Computed values

According to r2SCAN ΔSCF on r2SCAN+rVV10 geometries, an O atom (bonded to O and Al of the surface) of adsorbed atomic O on bare amorphous Al2O3 (coverage 0.90 per nm²) (remark: not checked against measurements; one small patch, and a learned potential made the glass) has an initial-state component of the O 1s binding energy shift with respect to O coordinated by 2 H atoms in gaseous H2O of 0.45 eV.

According to HSE06-D3(BJ)//r2SCAN+rVV10, trichloro(cyclopentadienyl)hafnium adsorbed on a full inhibitor layer of acetic acid (bound by AcOH + OH* → C2H3O2* + H2O; 3.4 per nm²) on a-SiO2 with an OH site density of 4.1 sites/nm² (1.45 nm² cell) (remark: not checked against measurements; one patch of a glass that a learned potential made; the slab has a lower form) has a molecular E_ads, negative for exothermic adsorption of -0.99 eV.

According to r2SCAN, the coincidence interface of Mo(110) with Ti(0001) (matched at 15:14 surface cells, rotated by 0.4°, Ti strained by 1.4% and -0.6%) (remark: not checked against measurements; an idealized interface; the partner has distorted) has a Wcl inside Mo (interfacial Mo layer stays attached) of 5.77 J m⁻².

According to ωB97M-V/SMD//B3LYP-D4, the aqueous-phase hydrolysis of the Si-Ge linkage by water in the SiH(GeH3)F-GeH3 cluster representing SiGe (3 further explicit waters, in pure water, associative path) (remark: this method missed its lab check; in ωB97M-V/SMD it lies below a neighboring minimum, so is no barrier from that side) has a ΔG_TS1 vs. isolated reactants (Si–O bond making plus 2 H transfers, T = 25 °C) of 67.2 kJ/mol and a Gibbs energy ΔG of transition state 3 (hydrogen transfer step) with respect to infinitely separated reactants at 25 °C of 59.1 kJ/mol.